crystal, case, theory, remark, result
the fifth intermediate in the aqueous cleavage of the Si-N bond of Si(NH2)2F-NH2 (a cluster model of silicon nitride) by acid hydrolysis with H3O⁺, "3 further explicit waters, etchant at 1 mol/L, associative path; at this point: adduct", ωB97M-V/SMD//B3LYP-D4, -, Wiberg bond index of the Si–N bond to the leaving group 0.45; IAO charge on the central Si atom 1.82 e; IAO partial charge of the leaving nitrogen atom -0.75 e
third intermediate in the aqueous cleavage of the Si-N bond of Si(NH2)3-NHSi(CH3)3 (a cluster model of SiCN) by H3PO4, "3 further explicit waters, etchant at 1 mol/L, associative path; at this point: adduct", ωB97M-V/SMD//B3LYP-D4, -, Wiberg bond index of the Si–N bond to the leaving group 0.56; IAO charge on the central Si atom 1.75 e; IAO partial charge of the leaving nitrogen atom -0.96 e; Si–O Wiberg index for the newly created bond 0.76
transition state of the second step of aqueous silicon–nitrogen bond cleavage by HF in the silicon nitride model compound Si(OH)3–NHSiH3, "3 further explicit waters, etchant at 1 mol/L, associative path; at this point: Si-N breaks", ωB97M-V/SMD//B3LYP-D4, -, Wiberg bond index of the Si–N bond to the leaving group 0.21; IAO charge on the central Si atom 1.93 e; IAO partial charge of the leaving nitrogen atom -0.97 e
the fourth transition state in the aqueous cleavage of the Si-N bond of Si(NH2)2-NH in the ring Si(NH2)2NH(SiH2NH) (a cluster model of silicon nitride) by water (helped by H3PO4), "3 further explicit waters, etchant at 1 mol/L, associative path; at this point: Si-O forms and H transfer", ωB97M-V/SMD//B3LYP-D4, -, Wiberg bond index of the Si–N bond to the leaving group 0.46; IAO charge on the central Si atom 1.73 e; IAO partial charge of the leaving nitrogen atom -0.94 e; Wiberg index of the developing Si···O bond 0.16
the second transition state in the aqueous cleavage of the Si-N bond of Si(NH2)3-NHSiH3 (a cluster model of silicon nitride) by HF with acetic acid, "3 further explicit waters, etchant at 1 mol/L, its parts already together, associative path; at this point: H transfer", ωB97M-V/SMD//B3LYP-D4, -, Wiberg bond index of the Si–N bond to the leaving group 0.60; IAO charge on the central Si atom 1.76 e; IAO partial charge of the leaving nitrogen atom -1.07 e
first intermediate along the Si–N bond-breaking pathway for Si(NH2)2F-NHSiH3 (SiN_x cluster model) + H3PO4 in water, "6 further explicit waters, etchant at 1 mol/L, associative path; at this point: adduct", ωB97M-V/SMD//B3LYP-D4, -, Wiberg bond index of the Si–N bond to the leaving group 0.79; IAO charge on the central Si atom 1.80 e; IAO partial charge of the leaving nitrogen atom -1.18 e; Si–O Wiberg index for the newly created bond 0.59
third transition state in the aqueous cleavage of the Si-N bond of Si(NH2)3-N(SiH3)2 (a cluster model of silicon nitride) by water (helped by ethylenediamine), "3 further explicit waters, etchant at 1 mol/L, associative path; at this point: Si-N breaks", ωB97M-V/SMD//B3LYP-D4, -, Wiberg bond index of the Si–N bond to the leaving group 0.07; IAO charge on the central Si atom 1.79 e; IAO partial charge of the leaving nitrogen atom -1.38 e
the first intermediate in the aqueous cleavage of the Si-N bond of Si(NH2)2F-NHSiH3 (a cluster model of silicon nitride) by HF, "2 further explicit waters, etchant at 1 mol/L, associative path; at this point: adduct", ωB97M-V/SMD//B3LYP-D4, -, Wiberg bond index of the Si–N bond to the leaving group 0.77; IAO charge on the central Si atom 1.86 e; IAO partial charge of the leaving nitrogen atom -1.19 e
first intermediate in the aqueous cleavage of the Si-N bond of Si(NH2)2F-NHSiH3 (a cluster model of silicon nitride) by acid hydrolysis with H3O⁺, "6 further explicit waters, etchant at 1 mol/L, associative path; at this point: adduct", ωB97M-V/SMD//B3LYP-D4, -, Wiberg bond index of the Si–N bond to the leaving group 0.79; IAO charge on the central Si atom 1.82 e; IAO partial charge of the leaving nitrogen atom -1.18 e; Si–O Wiberg index for the newly created bond 0.56
intermediate in the aqueous cleavage of the Si-N bond of Si(OH)3-NHSiH3 (a cluster model of silicon nitride) by two HF, "3 further explicit waters, etchant at 1 mol/L, its parts already together, associative path; at this point: adduct", ωB97M-V/SMD//B3LYP-D4, -, Wiberg bond index of the Si–N bond to the leaving group 0.40; IAO charge on the central Si atom 1.90 e; IAO partial charge of the leaving nitrogen atom -0.94 e; Si–F Wiberg index for the newly created bond 0.52
the fourth transition state in the aqueous cleavage of the Si-N bond of SiF3-N(SiH3)2 (a cluster model of silicon nitride) by HF with acetic acid, "3 further explicit waters, etchant at 1 mol/L, its parts already together, associative path; at this point: H transfer", ωB97M-V/SMD//B3LYP-D4, -, Wiberg bond index of the Si–N bond to the leaving group 0.41; IAO charge on the central Si atom 1.96 e; IAO partial charge of the leaving nitrogen atom -1.09 e
first transition state in the aqueous cleavage of the Si-N bond of SiF3-NHSiH3 (a cluster model of silicon nitride) by F⁻ with NH4⁺, "3 further explicit waters, etchant at 1 mol/L, its parts already together, associative path; at this point: Si-F forms", ωB97M-V/SMD//B3LYP-D4, -, Wiberg bond index of the Si–N bond to the leaving group 0.86; IAO charge on the central Si atom 2.06 e; IAO partial charge of the leaving nitrogen atom -1.22 e; Wiberg index of the developing Si···F bond 0.04
the third intermediate in the aqueous cleavage of the Si-N bond of Si(NH2)2(OH)-NHSiH3 (a cluster model of silicon nitride) by HF with H3PO4, "3 further explicit waters, etchant at 1 mol/L, its parts already together, associative path; at this point: adduct", ωB97M-V/SMD//B3LYP-D4, -, Wiberg bond index of the Si–N bond to the leaving group 0.45; IAO charge on the central Si atom 1.81 e; IAO partial charge of the leaving nitrogen atom -0.93 e; Si–F Wiberg index for the newly created bond 0.48
the second transition state in the aqueous cleavage of the Si-N bond of Si(NH2)2F-NHSiH3 (a cluster model of silicon nitride) by HF, "no further explicit waters, etchant at 1 mol/L, associative path; at this point: Si-N breaks", ωB97M-V/SMD//B3LYP-D4, -, Wiberg bond index of the Si–N bond to the leaving group 0.06; IAO charge on the central Si atom 1.94 e; IAO partial charge of the leaving nitrogen atom -1.02 e
TS2 structure for aqueous-phase Si–N scission of Si(CH2SiH3)(OH)2-NHSiH3 (a molecular model of SiCN) by the OH⁻ anion, "3 further explicit waters, etchant at 1 mol/L, associative path; at this point: Si-N breaks and H transfer", ωB97M-V/SMD//B3LYP-D4, -, Wiberg bond index of the Si–N bond to the leaving group 0.46; IAO charge on the central Si atom 1.73 e; IAO partial charge of the leaving nitrogen atom -1.06 e
fourth transition state in the aqueous cleavage of the Si-N bond of Si(OH)3-NH2 (a cluster model of silicon nitride) by water, "6 further explicit waters, in pure water, associative path; at this point: Si-N breaks", ωB97M-V/SMD//B3LYP-D4, -, Wiberg bond index of the Si–N bond to the leaving group 0.17; IAO charge on the central Si atom 1.90 e; IAO partial charge of the leaving nitrogen atom -0.82 e
first transition state in the aqueous cleavage of the Si-N bond of Si(NH2)3-N(SiH3)2 (a cluster model of silicon nitride) by water (helped by NH4⁺), "3 further explicit waters, etchant at 1 mol/L, associative path; at this point: Si-O forms and H transfer", ωB97M-V/SMD//B3LYP-D4, -, Wiberg bond index of the Si–N bond to the leaving group 0.77; IAO charge on the central Si atom 1.73 e; IAO partial charge of the leaving nitrogen atom -1.32 e; Wiberg index of the developing Si···O bond 0.11
the fourth transition state in the aqueous cleavage of the Si-N bond of SiF3-NHSiH3 (a cluster model of silicon nitride) by F⁻, "3 further explicit waters, etchant at 1 mol/L, associative path; at this point: Si-N breaks", ωB97M-V/SMD//B3LYP-D4, -, Wiberg bond index of the Si–N bond to the leaving group 0.04; IAO charge on the central Si atom 2.04 e; IAO partial charge of the leaving nitrogen atom -1.02 e
third intermediate in the aqueous cleavage of the Si-N bond of SiF3-NHSiH3 (a cluster model of silicon nitride) by acetic acid, "3 further explicit waters, etchant at 1 mol/L, associative path; at this point: adduct", ωB97M-V/SMD//B3LYP-D4, -, Wiberg bond index of the Si–N bond to the leaving group 0.45; IAO charge on the central Si atom 2.01 e; IAO partial charge of the leaving nitrogen atom -0.95 e; Si–O Wiberg index for the newly created bond 0.73
second intermediate in the NH3-assisted hydrolysis of the Si–N bond of Si(NH2)2F-NHSiH3 (silicon nitride cluster model) in aqueous solution, "3 further explicit waters, etchant at 1 mol/L, associative path; at this point: adduct", ωB97M-V/SMD//B3LYP-D4, -, Wiberg bond index of the Si–N bond to the leaving group 0.75; IAO charge on the central Si atom 1.80 e; IAO partial charge of the leaving nitrogen atom -1.19 e; Si–O Wiberg index for the newly created bond 0.71
sixth transition state in the aqueous cleavage of the Si-N bond of Si(NH2)2F-NHSiH3 (a cluster model of silicon nitride) by water, "4 further explicit waters, in pure water, associative path; at this point: Si-N breaks", ωB97M-V/SMD//B3LYP-D4, -, Wiberg bond index of the Si–N bond to the leaving group 0.16; IAO charge on the central Si atom 1.84 e; IAO partial charge of the leaving nitrogen atom -0.99 e
TS1 for Si–N bond cleavage in Si(NHSiH3)2F–NHSiH3 (silicon nitride cluster model) by NH2O⁻ in water, "3 further explicit waters, etchant at 1 mol/L, associative path; at this point: Si-O forms", ωB97M-V/SMD//B3LYP-D4, the vibrations don't confirm a saddle, Wiberg bond index of the Si–N bond to the leaving group 0.80; IAO charge on the central Si atom 1.83 e; IAO partial charge of the leaving nitrogen atom -1.19 e; Wiberg index of the developing Si···O bond 0.06
sixth transition state in the aqueous cleavage of the Si-N bond of Si(NH2)3-NHSi(OH)3 (a cluster model of silicon nitride) by acid hydrolysis with H3O⁺, "3 further explicit waters, etchant at 1 mol/L, associative path; at this point: Si-N breaks", ωB97M-V/SMD//B3LYP-D4, -, Wiberg bond index of the Si–N bond to the leaving group 0.15; IAO charge on the central Si atom 1.79 e; IAO partial charge of the leaving nitrogen atom -1.02 e
fourth transition state in the aqueous cleavage of the Si-N bond of Si(NH2)3-NH2 (a cluster model of silicon nitride) by H3PO4 with H3O⁺, "3 further explicit waters, etchant at 1 mol/L, its parts already together, associative path; at this point: 2 H transfers", ωB97M-V/SMD//B3LYP-D4, -, Wiberg bond index of the Si–N bond to the leaving group 0.62; IAO charge on the central Si atom 1.73 e; IAO partial charge of the leaving nitrogen atom -0.93 e
the third transition state in the aqueous cleavage of the Si-N bond of Si(OH)3-NHSiF3 (a cluster model of silicon nitride) by HF, "3 further explicit waters, etchant at 1 mol/L, associative path; at this point: Si-N breaks", ωB97M-V/SMD//B3LYP-D4, -, Wiberg bond index of the Si–N bond to the leaving group 0.23; IAO charge on the central Si atom 1.94 e; IAO partial charge of the leaving nitrogen atom -1.02 e
the first transition state in the aqueous cleavage of the Si-N bond of Si(OH)3-NH2 (a cluster model of silicon nitride) by water (helped by F⁻), "3 further explicit waters, etchant at 1 mol/L, associative path; at this point: Si-O forms", ωB97M-V/SMD//B3LYP-D4, -, Wiberg bond index of the Si–N bond to the leaving group 0.45; IAO charge on the central Si atom 1.83 e; IAO partial charge of the leaving nitrogen atom -0.77 e; Wiberg index of the developing Si···O bond 0.26
the third transition state in the aqueous cleavage of the Si-N bond of Si(NHSiH3)2F-NHSiH3 (a cluster model of silicon nitride) by water (helped by ethylenediamine), "3 further explicit waters, etchant at 1 mol/L, associative path; at this point: H transfer", ωB97M-V/SMD//B3LYP-D4, -, Wiberg bond index of the Si–N bond to the leaving group 0.56; IAO charge on the central Si atom 1.76 e; IAO partial charge of the leaving nitrogen atom -1.02 e
the first intermediate in the aqueous cleavage of the Si-N bond of Si(OPO(OH)2)(OH)2-NHSiH3 (a cluster model of nitride in phosphoric acid) by HF2⁻, "3 further explicit waters, etchant at 1 mol/L, associative path; at this point: adduct", ωB97M-V/SMD//B3LYP-D4, -, Wiberg bond index of the Si–N bond to the leaving group 0.76; IAO charge on the central Si atom 1.87 e; IAO partial charge of the leaving nitrogen atom -1.19 e; Si–F Wiberg index for the newly created bond 0.48
second intermediate in the aqueous cleavage of the Si-N bond of SiH(NH2)2-NHSiH3 (a cluster model of hydrogen-rich nitride or polysilazane) by water, "3 further explicit waters, in pure water, associative path; at this point: adduct", ωB97M-V/SMD//B3LYP-D4, -, Wiberg bond index of the Si–N bond to the leaving group 0.43; IAO charge on the central Si atom 1.52 e; IAO partial charge of the leaving nitrogen atom -0.95 e; Si–O Wiberg index for the newly created bond 0.78
the second transition state in the aqueous cleavage of the Si-N bond of Si(OH)3-N(SiH3)2 (a cluster model of silicon nitride) by water (helped by H2PO4⁻), "3 further explicit waters, etchant at 1 mol/L, associative path; at this point: Si-N breaks and H transfer", ωB97M-V/SMD//B3LYP-D4, -, Wiberg bond index of the Si–N bond to the leaving group 0.37; IAO charge on the central Si atom 1.85 e; IAO partial charge of the leaving nitrogen atom -1.10 e
the second intermediate in the aqueous cleavage of the Si-N bond of SiF3-NHSiH3 (a cluster model of silicon nitride) by HF with H3PO4, "3 further explicit waters, etchant at 1 mol/L, its parts already together, associative path; at this point: adduct", ωB97M-V/SMD//B3LYP-D4, -, Wiberg bond index of the Si–N bond to the leaving group 0.49; IAO charge on the central Si atom 2.05 e; IAO partial charge of the leaving nitrogen atom -0.96 e
fifth transition state in the aqueous cleavage of the Si-N bond of SiF3-NHSiH3 (a cluster model of silicon nitride) by F⁻ with NH4⁺, "3 further explicit waters, etchant at 1 mol/L, its parts already together, associative path; at this point: Si-N breaks", ωB97M-V/SMD//B3LYP-D4, -, Wiberg bond index of the Si–N bond to the leaving group 0.04; IAO charge on the central Si atom 2.04 e; IAO partial charge of the leaving nitrogen atom -1.02 e